Simulation summary

crystal & symmetry & system & functional & remark & result \\
\hline
monoclinic BaCuBSe₃(100) slab & C2/m, no. 12 & thickness t = 10.3 Å & HSE06 & doubtful: the cells may differ in a second way, such as a distortion that only some of them made, so their differences needn't come from the stated change & EA 2.54 eV \\
orthorhombic MoRh₂ & Cmcm, no. 63 & neutral Mo antisite on the Rh site (MoRh) (next to 4 Mo and 8 Rh), Rh-rich environment, 36 atoms per supercell & r2SCAN & - & defect formation energy 1.25 eV \\
tetragonal Cu₇GaSi₂ & I4/mmm, no. 139 & - & LDA & - & density of states N(E) averaged over approximately E_F ± 0.2 eV 0.285 states/eV per atom \\
monoclinic Ti₁₀CuSb₅ & C2, no. 5 & - & LDA & - & density of states N(E) averaged over approximately E_F ± 0.4 eV 1.001 states/eV per atom \\
ZrCrAlC & P-6m2 & (11-20) surface, 4.6 Å film & PBEsol+DMFT & - & max. long-lived d moment (PM state) 0.200 Bohr magnetons; largest equal-time local magnetic moment of any d shell 1.921 Bohr magnetons; QP mass enhancement 1.091 \\
trigonal NiCu₅(101̄0) slab & P3̄m1, no. 164 & thickness t = 4.3 Å & HSE06 & - & net magnetization 0.16 μB per atom \\
monoclinic CaVAs₂O₈ & C2/m, no. 12 & - & PBEsol & - & lattice constant a 8.020 Å; b 5.477 Å; length of lattice vector c 6.965 Å; volumetric mass density 4.006 g/cm^3; mean distance to the closest neighbouring atom 1.760 Å; lattice parameter β (conventional cell) 91.61 ° \\
orthorhombic Y₄PtAl₃ & Pmm2, no. 25 & neutral Al vacancy defect (VAl) (site 2 of 3), supercell of 32 atoms & PBEsol & - & density of states N(E) averaged over approximately E_F ± 0.4 eV 0.920 states/eV per atom \\
Ca2NBr & R-3m & (11-20) surface, 7.3 Å film & MACE-MPA-0 (machine-learned potential) & - & E_surf 0.75 J/m2 \\
monoclinic Ru₅Rh₄Pt & Pm, no. 6 & - & r2SCAN & - & density of states N(E) averaged over approximately E_F ± 0.4 eV 1.139 states/eV per atom \\
orthorhombic ZrTaCo₂Ni₂ & Imm2, no. 44 & - & r2SCAN & - & average volume per atom 13.0 Å3/atom \\
hexagonal Nb₂BAs & P6₃/mmc, no. 194 & - & SevenNet-0 (machine-learned potential) & without LO-TO splitting & top zone-centre optical mode 310 cm^-1 \\